## CH3-precovered Rh(111) (7.0 CH3 per nm²) with adsorbed RhCl3, slab cell with a surface area of 1.01 nm²
rev-vdW-DF2 results
d_min(Rh_ads-Rh_surf): 2.53 Å
minimum adsorbate–surface Cl–Rh distance: 2.40 Å
longest rhodium-chlorine bond length in the adsorbate: 2.34 Å